{"formula": "adsorbate-free Ru (0001) facet", "case": "C atom (in C8H10O2Ru; bonded to O and Ru, and to 3 Ru of the surface; one of 2 alike) of the adsorbed product of the step Ru(dmbd)(CO)3 → Ru(dmbd)(CO)2* + CO* (dmbd = 2,3-dimethylbutadiene), coverage 0.99 per nm²", "xc": "r2SCAN ΔSCF on r2SCAN+rVV10 geometries", "remark": "not checked against measurements; the product may have lower forms", "C 1s core-level shift (CLS), vacuum-referenced by adding the adsorbate-free surface's work function, from the C with bonded neighbors O and Ru in gaseous Ru(dmbd)(CO)₃ [eV]": -2.78, "initial-state part of the C 1s shift (relative to C bonded to O and Ru in gaseous Ru(dmbd)(CO)3, after adding the adsorbate-free surface's work function) [eV]": 0.42, "final-state (screening) part of the C 1s shift (relative to C bonded to O and Ru in gaseous Ru(dmbd)(CO)3, after adding the adsorbate-free surface's work function) [eV]": -3.20}
{"formula": "bare a-InGaZnO₄ surface", "case": "C atom (bonded to 2 H, O and C; C-O 1.46 Å, C-C 1.51 Å) of intact adsorbed Si(OEt)4, coverage 0.86 per nm²", "xc": "r2SCAN ΔSCF on r2SCAN+rVV10 geometries", "remark": "not checked against measurements; one small patch, and a learned potential made the glass; at best metastable, as a reacted form is lower", "core-level C 1s binding-energy shift (relative to C bonded to 2 H, O and C in gaseous Si(OEt)4) [eV]": 0.39, "initial-state part of the C 1s shift (relative to C bonded to 2 H, O and C in gaseous Si(OEt)4) [eV]": 1.52, "final-state (screening) part of the C 1s shift (relative to C bonded to 2 H, O and C in gaseous Si(OEt)4) [eV]": -1.13}
{"formula": "half-monolayer (2×1) phase of O in triply coordinated sites on Mo(110)", "case": "C atom (bonded to 3 H and C; 2.5 Å above the adsorbate-free surface's top heavy atom) of intact adsorbed acetylacetone (enol), coverage 0.89 per nm²", "xc": "RPBE ΔSCF on r2SCAN+rVV10 geometries", "remark": "not checked against measurements; at best metastable, as a reacted form is lower", "core-level C 1s binding-energy shift (relative to C bonded to 3 H and C in gaseous Hacac, 1.50 Å from its heavy neighbour, after adding the adsorbate-free surface's work function) [eV]": -0.96}
{"formula": "bare monoclinic HfO2(-111)", "case": "C atom (bonded to H and 2 C; one of 3 alike) of intact adsorbed pyridine, coverage 0.76 per nm²", "xc": "r2SCAN ΔSCF on r2SCAN+rVV10 geometries", "remark": "not checked against measurements", "core-level C 1s binding-energy shift (relative to C bonded to H and 2 C in gaseous pyridine, 1.39 and 1.39 Å from its heavy neighbours) [eV]": 0.20, "initial-state part of the C 1s shift (relative to C bonded to H and 2 C in gaseous pyridine, 1.39 and 1.39 Å from its heavy neighbours) [eV]": 1.31, "final-state (screening) part of the C 1s shift (relative to C bonded to H and 2 C in gaseous pyridine, 1.39 and 1.39 Å from its heavy neighbours) [eV]": -1.11}
{"formula": "α-cristobalite SiO2(101) with 4.9 single silanols per nm²", "case": "C atom (in C12H34N4Zr; bonded to 3 H and N; C-N 1.45 Å) of reacted Zr(NEtMe)4 (turned into C12H34N4Zr (with H2 from the slab, on O)), coverage 0.61 per nm²", "xc": "r2SCAN ΔSCF on r2SCAN+rVV10 geometries", "remark": "not checked against measurements; other products may be lower", "shift in carbon 1s binding energy from that of carbon bonded to 3 H and N in gaseous tetrakis(ethylmethylamino)zirconium [eV]": 1.21, "initial-state part of the C 1s shift (relative to C bonded to 3 H and N in gaseous Zr(NEtMe)4) [eV]": 1.68, "final-state (screening) part of the C 1s shift (relative to C bonded to 3 H and N in gaseous Zr(NEtMe)4) [eV]": -0.47}
{"formula": "OH-terminated bixbyite In₂O₃(111) with a bridging OH density of 3.4 nm⁻²", "case": "C atom (in CH3O3S; bonded to 3 H and S) of the adsorbed product of the step OH* + MeSO3H → O3SMe* + H2O, coverage 0.56 per nm²", "xc": "HSE06 ΔSCF on r2SCAN+rVV10 geometries", "remark": "not checked against measurements; the product may have lower forms", "C 1s XPS chemical shift vs. gas-phase CH3SO3H (C bonded to 3 H and S) [eV]": -1.28}
{"formula": "amorphous Al2O3 with 7.2 OH per nm²", "case": "C atom (in C12H31N4W; bonded to 3 H and C; one of 6 alike) of reacted W(NtBu)2(NMe2)2 (turned into C12H31N4W (with H from the slab, on O)), coverage 0.45 per nm²", "xc": "PBEsol ΔSCF on r2SCAN+rVV10 geometries", "remark": "not checked against measurements; one small patch, and a learned potential made the glass; the surface is metastable, as it has a lower form; other products may be lower", "core-level C 1s binding-energy shift (relative to C bonded to 3 H and C in gaseous W(NtBu)2(NMe2)2) [eV]": 0.33}
{"formula": "pristine RuAl(110)", "case": "C atom (in C14H17Ru; bonded to H and 2 C, and to Ru of the surface) of reacted Ru(EtCp)2 (split into C14H17Ru (on Al and Ru) and H (on Ru)), coverage 1.00 per nm²", "xc": "r2SCAN ΔSCF on r2SCAN+rVV10 geometries", "remark": "not checked against measurements; other products may be lower", "C 1s binding energy shift relative to C bonded to H, 2 C and Ru in gas-phase Ru(EtCp)2 (1.43, 1.43 and 2.18 Å from its heavy neighbors), with the adsorbate-free surface's work function added [eV]": -1.33, "initial-state part of the C 1s shift (relative to C bonded to H, 2 C and Ru in gaseous Ru(EtCp)2, 1.43, 1.43 and 2.18 Å from its heavy neighbours, after adding the adsorbate-free surface's work function) [eV]": 1.18, "final-state (screening) part of the C 1s shift (relative to C bonded to H, 2 C and Ru in gaseous Ru(EtCp)2, 1.43, 1.43 and 2.18 Å from its heavy neighbours, after adding the adsorbate-free surface's work function) [eV]": -2.51}